Computed values

formula & system & functional & remark & initial-state O 1s binding-energy shift (relative to its element's mean in the defect-free film) [eV] & initial-state O 1s binding-energy shift (relative to the same atom without the defect) [eV] \\
\hline
low-density amorphous structure of InGaZnO$_4$ at 4.75 grams per cubic centimetre & O atom (bonded to 1 In, 1 Ga and 1 Zn; 2.70 Å from the defect) at an O vacancy holding one H (charge +1; as H on metal; the missing O was bonded to 1 In, 1 Ga and 1 Zn; nearest metals In at 2.0 Å, Zn at 2.0 Å, Ga at 3.4 Å, In at 3.6 Å and Zn at 4.1 Å) & DFT-r2SCAN & not checked against measurements; a learned potential made the glass; without the cell's charged background, about 0.2 eV higher per unit of positive charge; with the core hole its sign may differ & 0.00 & 0.23 \\
amorphous 4:2:3 indium-gallium-zinc oxide & O atom (bonded to 1 In and 2 Zn; to 2 In and 2 Zn without the defect; 1.88 Å from the defect) at interstitial H (charge -1; as a hydroxyl; nearest metals Zn at 2.5 Å, In at 2.5 Å, In at 2.5 Å, In at 2.7 Å and Zn at 2.9 Å) & DFT-r2SCAN & not checked against measurements; a learned potential made the glass; it may ionize in a larger cell; metals trap two of the electrons, and in HSE06 such forms are almost never as stable as charge +1; without the cell's charged background, about 0.2 eV higher per unit of positive charge; with the core hole its sign may differ & -0.09 & -0.68 \\
amorphous In-Zn oxide (In:Zn = 1:2) & O atom (bonded to 3 In and 1 Zn; 3.13 Å from the defect) at an O vacancy holding two H (charge 0; as two H on metals; the missing O was bonded to 2 In and 2 Zn; nearest metals Zn at 1.9 Å, In at 2.1 Å, In at 2.2 Å, Zn at 3.0 Å and Zn at 3.3 Å) & DFT-r2SCAN & not checked against measurements; a learned potential made the glass; with the core hole its sign may differ & 0.08 & 0.13 \\
amorphous Ga-Zn-O with Ga:Zn = 1:2 & O atom (of a hydroxyl; neighbours Ga at 1.85 Å (which has 4 O), Zn at 1.97 Å (4 O); H at 1.010 Å; 1.01 Å from the defect) at interstitial H (charge -1; as a hydroxyl; nearest metals Zn at 2.4 Å, Ga at 2.4 Å, Zn at 2.4 Å, Zn at 2.7 Å and Zn at 2.7 Å) & DFT-r2SCAN & not checked against measurements; a learned potential made the glass; metals trap two of the electrons, and in HSE06 such forms are almost never as stable as charge +1; without the cell's charged background, about 0.2 eV higher per unit of positive charge; with the core hole its sign may differ & 0.18 & 0.50 \\